Computed values

Task: estimate the LAK on r2SCAN geometries result for a Ga atom (bonded to 4 O; 3.96 Å from the defect) at interstitial H (charge -1; as H on metal; nearest metals In at 1.7 Å, Ga at 2.7 Å, Zn at 3.0 Å, Zn at 3.3 Å and Ga at 3.5 Å) in amorphous InGaZnO4 of low density (5.24 g/cm³) (remark: such values missed their lab check; a learned potential made the glass; usually not the lowest form at this charge).
Answer: ⁷¹Ga quadrupolar coupling constant C_Q 17.1 MHz